{"formula": "CsNaOsO4", "sg": "I-4", "xc": "r2SCAN", "average electron effective mass [m₀]": 4.42}
{"formula": "strontium scandium oxide (Sr₂Sc₂O₅)", "sg": "No. 123", "case": "-3% uniaxial strain along [100], other dimensions held", "xc": "PBEsol", "average electron effective mass [m₀]": 0.73}
{"formula": "ordered TiGe₀.₅Si₀.₅O₄", "sg": "No. 82", "case": "on the lattice of Zr2GeSiO8", "xc": "PBEsol", "remark": "doubtful", "average electron effective mass [m₀]": 2.18}
{"formula": "lithium beryllium tin selenide (Li₂BeSnSe₄)", "sg": "No. 82", "case": "at 1.5 GPa", "xc": "r2SCAN", "remark": "doubtful", "average electron effective mass [m₀]": 0.71}
{"formula": "Ga2SnGeO7", "sg": "Cm", "xc": "SG4", "average electron effective mass [m₀]": 0.24}
{"formula": "cotunnite (PbCl2)", "sg": "Pnma", "case": "+1.5% shear strain between [010] and [100]", "xc": "HSE06", "average electron effective mass [m₀]": 0.91}
{"formula": "C₇H₃F₂N", "sg": "No. 11", "case": "at 2 GPa", "xc": "rVV10", "average electron effective mass [m₀]": 2.04}
{"formula": "RbIBr2", "sg": "R-3m", "case": "+1.2% uniaxial strain along [0001]", "xc": "GLLB-SC", "average electron effective mass [m₀]": 1.00}
{"formula": "C₂₄H₅₆BiI₉N₄", "sg": "No. 2", "xc": "HISS", "remark": "doubtful: the cell may not be fully relaxed", "average electron effective mass [m₀]": 5.24}
{"formula": "cesium cadmium arsenide (Cs₄CdAs₂)", "sg": "No. 166", "xc": "PBEsol", "average electron effective mass [m₀]": 0.27}
{"formula": "CsSrCO₃F", "sg": "No. 187", "case": "-1% biaxial strain in the (11-20) plane", "xc": "r2SCAN", "average electron effective mass [m₀]": 0.53}
{"formula": "C₈H₁₀N₂O₆", "sg": "No. 1", "case": "at 1.5 GPa", "xc": "MS-B86bl", "average electron effective mass [m₀]": 4.45}
{"formula": "F (fluorine)", "sg": "No. 12", "xc": "HSE06+D3(BJ)", "average electron effective mass [m₀]": 2.01}
{"formula": "Sc₂H₂FBr₃", "sg": "No. 156", "xc": "LDA", "average electron effective mass [m₀]": 2.88}
{"formula": "MgZn5Se2Te4", "sg": "P3m1", "case": "-1.2% biaxial strain in the (0001) plane", "xc": "r2SCAN", "average electron effective mass [m₀]": 0.15}
{"formula": "Kr", "sg": "Fm-3m", "case": "at 6 GPa", "xc": "r²SCAN+D3(BJ)", "average electron effective mass [m₀]": 0.36, "observed": "Kr (solid, Fm-3m) at ambient pressure: electron mass 0.5 m_e (from Wannier series of methyl iodide impurity, impurity absorption spectra)"}